DFT results

We ran GGA-PBE on In2GeHfO7 (Cm, No. 8) and found that its electron effective mass m* is 0.37 m_0.

We ran PET-OMAD-S (machine-learned potential) on AlNi2As (Pmn21, No. 31) ((001)-plane biaxial strain: +0.8%) and found that its elastic strain energy is 0.788 meV/atom and its mean biaxial stress (tension positive) is 1.199 GPa.